First-principles data

1. Y3Ni3Al [Cmcm]: DFT (r2SCAN) perceptual lightness L* 79, a* -1, yellowness (b*) 2, colour coordinate C* (CIELAB) 2
2. Y₂ScPt₃Si₄ [No. 115]: DFT (r2SCAN) ε″ (interband, 0.5 eV) 56, ε″ (interband, 0.75 eV) 30, ε″ (interband, 1 eV) 21, ε″ (interband, 1.25 eV) 19, ε″ (interband, 1.5 eV) 19, ε″ (interband, 2 eV) 18
3. Ba2LaPaO6 [P21/c]: r2SCAN shifted to the HSE06 gap+SOC zero-frequency electronic refractive index 1.93, ε_∞ 3.72, refractive index n (λ = 589 nm) 1.96, optical birefringence (λ → ∞) 0.018, double refraction for 589 nm light 0.019, Abbe number (ν_d) 44
4. Zr₃Au₄Al₂ [No. 12]: DFT (r2SCAN) electron occupation of the 4d subshell per zirconium atom 3.1, Zr 4d-band center vs. E_F (occupied states) -2.37 eV, electron occupation of the 5d subshell per gold atom 9.5, Au 5d-band center vs. E_F (occupied states) -5.43 eV, electron occupation of the 3p subshell per aluminum atom 2.6, Al 3p-band center vs. E_F (occupied states) -3.37 eV
5. Co₂Rh₄GaAl [No. 123]: DFT (r2SCAN) theoretical density 9.93 g/cm³
6. Ba₂SrCaCu [No. 123]: DFT (r2SCAN) product of resistivity and electron mean free path along the least favourable axis 37.2 ×10⁻¹⁶ Ω m²
7. NaSr₂BiO [No. 123]: r2SCAN+rVV10 magnitude of the Sr quadrupole coupling constant 77.0 MHz, position of the highest-frequency peak in the strontium NQR spectrum 12.8 MHz, EFG V_zz (Bi) -4.69 ×10²¹ V/m², asymmetry parameter of the electric field gradient at Bi 0.00, magnitude of the Bi quadrupole coupling constant 47.9 MHz, position of the highest-frequency peak in the bismuth NQR spectrum 7.98 MHz
8. Sn₃MoF₉ [No. 9]: r2SCAN+U electron occupation of the 2p subshell per fluorine atom 5.6, centroid of the occupied F 2p PDOS (E_VBM = 0) -4.46 eV
9. TiV2Ga [P42/mmc]: DFT (r2SCAN) maximum spin moment within an atomic sphere 1.47 μ_B
10. BaMgGa [No. 62]: DFT (r2SCAN) magnitude of the Mg quadrupole coupling constant 1.73 MHz, position of the highest-frequency peak in the magnesium NQR spectrum 0.477 MHz, EFG V_zz (Ga) 2.15 ×10²¹ V/m², asymmetry parameter of the electric field gradient at Ga 0.06, magnitude of the Ga quadrupole coupling constant 8.89 MHz, position of the highest-frequency peak in the gallium NQR spectrum 4.45 MHz
11. Ca₂PdGa₁₀ [No. 139]: DFT (r2SCAN) theoretical density 5.89 g/cm³
12. HfTa₂P [No. 63]: DFT (r2SCAN) magnitude of the Ta quadrupole coupling constant 1148 MHz, position of the highest-frequency peak in the tantalum NQR spectrum 226 MHz, EFG V_zz (P) 1.40 ×10²¹ V/m², asymmetry parameter of the electric field gradient at P 0.52